DFT results

Sb, sheet; LDA; lowest optical phonon at the zone centre (negative if imaginary): 166.2 cm⁻¹
cubic ordered Sc$_{0.25}$Al$_{0.75}$N (space group Pm$\bar{3}$m), +2% uniaxial strain along [110]; PET-MAD-S 1.6 (machine-learned potential); lowest optical phonon at the zone centre (negative if imaginary): 252.6 cm⁻¹
BiSbCl$_6$, sheet; PET-OMAD-S (machine-learned potential); lowest optical phonon at the zone centre (negative if imaginary): -43.15 cm⁻¹
NiAs-type magnesium sulfide; PBEsol; lowest optical phonon at the zone centre (negative if imaginary): 173.6 cm⁻¹; mean electronic relative permittivity: 5.576; long-wavelength refractive index (mean over directions): 2.361; birefringence (extraordinary less ordinary index): 0.009 [measured: MgS (halite structure, Fm-3m): refractive index = 2.27 (at 589 nm); MgS (rock-salt, Fm-3m): electronic permittivity = 5.11]
monoclinic nickel diphosphide; r2SCAN; lowest optical phonon at the zone centre (negative if imaginary): 121.1 cm⁻¹
tetragonal ordered CdS$_{0.5}$Se$_{0.5}$ (space group P4/mmm), +0.8% uniaxial strain along [001]; PBEsol+D3; lowest optical phonon at the zone centre (negative if imaginary): 44.76 cm⁻¹
CuPt-ordered InAs$_{0.5}$Sb$_{0.5}$ (space group R3m); PET-OMat-S (machine-learned potential); lowest optical phonon at the zone centre (negative if imaginary): 33.11 cm⁻¹
Pb2TiSiO6 (space group P4/mmm); SevenNet-0 (machine-learned potential); lowest optical phonon at the zone centre (negative if imaginary): -288.1 cm⁻¹